Within SCAN, trigonal Y₂Pt₄PbGe (P3̄m1, #164) ((1+1) SL) (remark: doubtful: it includes the strain energy of another functional's geometry) is found to have a formation energy of -1.01 eV/atom.
monoclinic Mo₂NiPt (P2/m, #10) ((4+4) SL) was studied in DFT-HSE06, where its formation energy equals -0.09 eV/atom.
Within DFT (LDA), monoclinic In₂GaAlAs₄ (Cm, #8) is found to have a formation energy of -0.30 eV/atom.
monoclinic Pt₂Ge₂TeSe (P2₁, #4) ((4+4) SL) was studied in PET-MAD-S 1.6 (machine-learned potential), where its formation energy equals -0.54 eV/atom.
cubic Mg₃ZnS₄ (P4̄3m, #215) was studied in DFT-HSE06, where its formation energy equals -1.39 eV/atom.
Within DFT-r2SCAN, monoclinic NbMoIr₂Co₄ (C2, #5) ((2+2) SL) is found to have a formation energy of -0.18 eV/atom.
In experiments on CaWO4 (I41/a), the formation enthalpy is -381.5 kcal/mol (298 K, hydrogen reduction equilibrium). Within AM05, scheelite-type calcium tungstate (remark: doubtful: it includes the strain energy of another functional's geometry) is found to have a formation energy of -2.58 eV/atom.
ScInTe2 (P-6m2) (4 + 4 superlattice) was studied in DFT (LDA) (remark: doubtful: it includes the strain energy of another functional's geometry), where its formation energy equals -0.78 eV/atom.
Nb2S3 (P21/m) was studied in r²SCAN+D3(BJ) (remark: doubtful: it includes the strain energy of another functional's geometry), where its formation energy equals -1.35 eV/atom.
KFeO3 (Pm-3m) was studied in LAK (remark: doubtful: it includes the strain energy of another functional's geometry), where its formation energy equals -1.38 eV/atom.
tetragonal Zn₂SSe (I4̄2d, #122) was studied in MS0 (remark: doubtful: it includes the strain energy of another functional's geometry), where its formation energy equals -0.75 eV/atom.
Zr4FeCo (I422) was studied in MS0 (remark: doubtful: it includes the strain energy of another functional's geometry), where its formation energy equals -0.20 eV/atom.
cubic TiRhNi₄ (F4̄3m, #216) was studied in optB88-vdW, where its formation energy equals -0.29 eV/atom.
Within RPA@r²SCAN, monoclinic MnGaB (C2/m, #12) is found to have a formation energy of -0.17 eV/atom.
Within DFT-PBEsol, monoclinic HfTiV₆ (P2₁/m, #11) ((2+2) SL) is found to have a formation energy of 0.06 eV/atom.
Within SevenNet-0 (machine-learned potential), Ba2NiPtRu2Ge4 (P-4m2) (1 + 1 superlattice) is found to have a formation energy of -0.60 eV/atom.